DFT results

intermediate in the gas-phase ligand-exchange reaction Ti(CH3)Br3 + Al(CH3)3 → Ti(CH3)2Br2 + Al(CH3)2Br, singlet, with both the reactant and the product bonds | ωB97X-D3(BJ) | Al-Br distance (bond that the reaction forms): 2.38 Å | Al-Br Mayer bond order (bond that the reaction forms): 0.67
gas-phase ligand-exchange TS for SiBr2(CH3)2 + Al(CH3)3 → SiBr(CH3)3 + Al(CH3)2Br, on the singlet surface | ωB97X-D3(BJ) | Al-Br distance (forming bond): 2.38 Å | Al-Br Mayer bond order (forming bond): 0.68
the reactant complex of the gas-phase ligand exchange TiHBr3 + AlH3 → TiH2Br2 + AlH2Br, singlet | ωB97X-D3(BJ) | Al-Br distance (bond that the reaction forms): 3.95 Å | Al-Br Mayer bond order (bond that the reaction forms): 0.00